{"compound": "hexagonal LaH3O3", "space_group": "P6_3/m, No. 176", "system": "(0001)-oriented surface, 9.5 Å slab", "method": "DFT-PBEsol", "E_surf [J/m²]": 0.62}
{"compound": "Nb2Co2Al", "space_group": "C2/m", "method": "DFT (r2SCAN)", "lattice parameter b [angstrom]": 4.991, "c [angstrom]": 3.907, "ρ [g/cm³]": 7.709, "mean NN distance [angstrom]": 2.409, "mean Co–neighbor distance (10 nearest neighbors) [angstrom]": 2.569}
{"compound": "Ti4MoRh11", "space_group": "Amm2", "system": "close pair", "method": "hybrid DFT (HSE06)", "DOS within ~0.4 eV of EF [states/eV per atom]": 0.546}
{"compound": "Ni7As2Te", "space_group": "I4/mmm, No. 139", "method": "PET-OMat-S (machine-learned potential)", "C44 [GPa]": 59.32, "ν_VRH": 0.401, "longitudinal acoustic velocity (polycrystalline average) [km/s]": 4.719, "speed of sound (shear waves, polycrystal) [km/s]": 1.915, "Debye temperature from elastic wave velocities [K]": 271.7}
{"compound": "Ba6ZrS8", "space_group": "Fm-3m, No. 225", "system": "neutral S vacancy defect (5-fold site), 30-atom supercell", "method": "hybrid DFT (HSE06)", "remark": "doubtful: the moment doesn't fit the electron count, so bands are partly filled on this k-mesh", "calculated widest band gap in the vicinity of the Fermi level [eV]": 2.025, "calculated energy separation between the highest filled and lowest empty states [eV]": 0.000, "net μ_spin per cell [μB]": 1.5, "maximum local spin moment [μB]": 0.126}
{"compound": "Mg5In2Sn2", "system": "(001) film, about 12 Å thick (on the ordered crystal's own axes), with Cd for the outermost In", "method": "HISS", "calculated band gap [eV]": 0.00}
{"compound": "Ni6Cu5Al", "space_group": "Immm, No. 71", "system": "Cd atom occupying a Cu lattice site (site 3 of 3), 1 out of 15", "method": "DFT-PBEsol", "DOS within ~0.4 eV of EF [states/eV per atom]": 1.047}
{"compound": "MgCN2", "space_group": "I-42d", "system": "(110) surface, 15.8 Å film", "method": "vdW-DF2", "remark": "doubtful: the cells may differ in a second way, such as a distortion that only some of them made, so their differences needn't come from the stated change", "E_vac − E_CBM [eV]": 2.48}